Calculations on LiCaBi in Pnma with the study of doping limits (r2SCAN+rVV10, against HSE06's band edges) yield a n-type doping limit below the conduction-band bottom of -0.237 eV and a p-type doping limit above the valence-band top of -1.11 eV.
Calculations on La2Sb3O9H3 in Pnma with r²SCAN yield a magnetic moment of 0.00 μB per atom.
Calculations on Ti$_6$Mn$_5$Al in Immm with r²SCAN yield a largest atomic moment of 2.85 μB, a magnetisation of 0.32 T, a size of the spin polarisation at Fermi level of 65 % and a lead of parallel spins over the best other order of 61 meV per magnetic atom.
With HSE, we obtain for ordered Sr$_{0.25}$Ca$_{0.75}$O in R$\bar{3}$m a computed least direct gap of 5.37 eV.
With r²SCAN, we obtain for Sc$_2$Mg$_2$Hf in R$\bar{3}$m (remark: the magnetic order is undecided) a largest atomic moment of 0.24 μB, a magnetisation of 0.10 T, a size of the spin polarisation at Fermi level of 9 % and a lead of parallel spins over the best other order of 1 meV per magnetic atom.
Calculations on ScHf$_5$N$_4$ in C2/m with r2SCAN+rVV10 yield a density of 12.00 g/cm³, an energy above competing phases of 78 meV/atom, a cohesive energy of 7.34 eV/atom and a states at Fermi level of 0.33 per eV per atom.
With HSE, we obtain for CaBeO$_2$ in I$\bar{4}$2d a computed least direct gap of 6.74 eV.
Calculations on BaCoSiO4 in P63 with r2SCAN+U yield a formation energy of -2.73 eV per atom.
Calculations on Sr3Ta4O12F2 in R-3m with HSE yield a computed least direct gap of 5.26 eV.
Calculations on La$_3$CuGeSe$_7$ in P6$_3$ with r2SCAN+rVV10 yield a bulk modulus of 58 GPa.
Calculations on CsNb$_6$S$_8$ in P$\bar{3}$ with r²SCAN yield a volume of 18.9 Å³ per atom.
Calculations on CsHgBr$_2$Cl in P4/mmm with r²SCAN yield a magnetic moment of 0.00 μB per atom.